DFT results

RbAsO2 (Ibam)
functional: r2SCAN+rVV10
net magnetization: 0.00 μB per atom

half-Heusler VCoSb
functional: r2SCAN
calculated band gap Eg: 0.00 eV

Be2 C2 Th1 (Fddd)
functional: PBE
shear modulus of elasticity: 81 GPa
E: 209 GPa

Al1 Co3 Mn4 (R3m)
functional: r2SCAN
mean atomic volume: 12.1 Å³ per atom